DFT results

Compound & Case & Functional & Remark & Change in apparent activation energy relative to the clean surface, both measured from the gas phase [eV] \\
\hline
the reaction RuCp2* + O* → Ru(cyclo[CCHCHCHCH])(Cp)* + OH* on Ru(0001) precovered with 10.1 O per nm² & 1.59 nm² cell & RPBE//rev-vdW-DF2 & the clean surface was searched harder than the layer; it binds differently on the clean surface; the clean surface's cell may differ in width & 1.85 \\
BH$_3$* → BH$_2$* + H* on Mo(110) precovered with 2.9 (CH$_3$)$_3$CN/nm² & lateral cell area: 1.75 nm² & r2SCAN+rVV10//rev-vdW-DF2 & the same calculation in rev-vdW-DF2 missed its lab check on clean surfaces' barriers; the barrier may be too high, as the path starts above the reactants' lowest state; the clean surface's cell may differ in width & 0.16 \\